RuNiSi2 (P21), (001) surface, 9.1 Å film
functional: GGA-PBEsol
calculated band gap: 0.00 eV